Calculated properties

| crystal | system | method | remark | transition-state energy relative to that on the clean surface, both referenced to the gas phase [eV] |
|---|---|---|---|---|
| RhCl(PF3)2(ads) → Rh(PF3)2(ads) + Cl(ads) on Rh(111) at an Al precoverage of 11.4 nm⁻² | A = 1.57 nm² | RPBE//rev-vdW-DF2 | the surface itself rearranges; counts from the reactant's rearranged layer; the top may be too high, as its layer is in a higher form than the reactant's; the search may have missed a lower arrangement of the layer; the clean surface's value is doubtful; the top lies below the separated reactants or products | -1.67 |